First-principles data

AuAgHg<sub>6</sub> (R-3m) by DFT (PBE) -> unit-cell edge length a 4.539 Å, unit-cell edge length c 34.71 Å, theoretical density 12.13 g/cm^3, mean nearest-neighbour distance 2.949 Å